DFT results

Formula, Symmetry, Case, Method, Remark, Result, experiment
CrRb₃H₆, "Fm3̄m, cubic", -, r²SCAN, -, computed largest gap near EF 2.926 eV; computed E_LUMO − E_HOMO 2.926 eV, -
PrLiO₂, "P2₁/c, monoclinic", -, GGA-PBEsol, -, lattice constant a 5.741 Å; b-axis lattice constant 6.002 Å; cell length c 5.671 Å; crystallographic density Dx 6.282 g cm⁻³; average nearest-neighbor distance 2.055 Å; β (conventional cell) 103.3 degrees, -
Pb4AtI7, Cm, -, HSE06, -, computed band gap 2.83 eV, -
InRh₄Hf₃, "R3̄m, rhombohedral", -, r2SCAN+SOC, -, electronic density of states near the Fermi level (within about 0.4 eV) 0.650 states/eV per atom, -
Sn₂HfSc₃C₂, "P3m1, trigonal", "(112̄0) face, 8.3 Å thin film", optB88-vdW, doubtful: it includes the strain energy of another functional's geometry, specific surface energy 1.91 J m⁻², -
ZnSn₂O₃, "Pmmn, orthorhombic", -, r2SCAN+D3(BJ), -, computed minimum vertical band gap 1.671 eV, -
ZnAgPS₃O, "P1, triclinic", -, LDA, doubtful: it includes the strain energy of another functional's geometry, formation energy per atom -0.77 eV atom⁻¹, -
ordered Hf₀.₅Ti₀.₅Zn, "P4/mmm, tetragonal", "point defect Ti(Hf) (q = 0), cell size N_atoms = 32", HSE06, -, computed E_LUMO − E_HOMO 0.000 eV, -
rock salt quicklime, -, -, HSE06, -, vL (polycrystal) 8.115 km/s; aggregate shear-wave velocity VS 4.887 km/s; Debye temperature from elastic constants 670.7 K, "longitudinal speed of sound = 8.15 km/s (rock salt, polycrystal), transverse speed of sound = 4.739 km/s (rock salt, 273 K, Hill average of single-crystal constants, ultrasonic pulse), Debye temperature = 674.9 K (rock salt, single crystal, 298 K, from elastic constants, Hill average from single-crystal constants)"
ordered HgSe₀.₅Te₀.₅, "Pmn2₁, orthorhombic", "(110) face, 12.0 Å thin film", PBEsol+D3(BJ), -, computed band gap 1.06 eV, -
CoUGe, "Pnma, orthorhombic", "(010) face, 8.7 Å thin film", GGA-PBEsol, -, average nearest-neighbor distance 2.330 Å; slab thickness d between the centres of the outermost atoms 7.009 Å; shortest interatomic distance d_min 2.194 Å, -
GaKPH, "P3m1, trigonal", -, r²SCAN, -, formation energy per atom -0.50 eV atom⁻¹, -
Al₂Ga₃InAs₆, "C2, monoclinic", -, HISS+SOC, -, computed minimum vertical band gap 1.861 eV, -
NiRu₂W, "P4/mmm, tetragonal", "point defect Nᵢ (q = 0), cell size N_atoms = 32", EV93, -, electronic density of states near the Fermi level (within about 0.4 eV) 0.749 states/eV per atom, -
PdCoO₃, "R3̄, rhombohedral", "point defect Co(Pd) (q = 0), 40-atom cell, μi = μi(pure element)", r²SCAN, "doubtful: the cells may be in different spin or electronic states, so their differences needn't come from the stated change", ΔEf -2.99 eV, -
Ca2MnWN4, Pmn21, "neutral Mn-on-Ca antisite, 32-atom cell", PBEsol+DMFT, -, maximum long-time d-shell magnetic moment in the paramagnetic phase 4.752 μ_B; max. d-shell μ_inst 4.779 μ_B, -
TlPS3, Immm, "(110) surface, 5.1 Å film", optB88-vdW, -, electron affinity (EA) 3.94 eV, -
β-gallium selenide, -, "point defect Nb(Se), 1/16 substitution", SevenNet-l3i5+D3(BJ) (machine-learned potential), -, substitution energy E_sub 3.62 eV, -
barium disilicide (BaSi₂), "P6/mmm, hexagonal", "point defect Fe(Si), 1/24 substitution", r2SCAN+rVV10, -, electronic density of states near the Fermi level (within about 0.4 eV) 0.448 states/eV per atom; degree of spin polarisation around EF -3.61 %; total magnetization of the cell 2.018 μ_B; maximum spin magnetic moment on a single atom 2.432 μ_B, -
β-Ga2O3, C2/m, -, r2SCAN+rVV10, -, computed largest gap near EF 3.047 eV; computed E_LUMO − E_HOMO 3.047 eV, band gap = 4.8 eV (approximate)
Ni₂PtFe₆Mn, "P4mm, tetragonal", "point defect Co(Fe) (next to 4 Fe and 8 Ni), x_Co = 16.7%", v2-sregTM, -, electronic density of states near the Fermi level (within about 0.4 eV) 0.959 states/eV per atom; degree of spin polarisation around EF -52.98 %; total magnetization of the cell 20.56 μ_B; maximum spin magnetic moment on a single atom 3.274 μ_B, -
Mn₄WNb₅, "P4/mmm, tetragonal", -, r2SCAN+rVV10, doubtful: it includes the strain energy of another functional's geometry, formation energy per atom 0.00 eV atom⁻¹, -
SnHfO₄, "I4̄m2, tetragonal", -, r²SCAN, -, lattice constant a 3.959 Å; cell length c 10.58 Å, -
Sr2YS3, P-3m1, -, HSE06, -, electronic density of states near the Fermi level (within about 0.4 eV) 0.226 states/eV per atom, -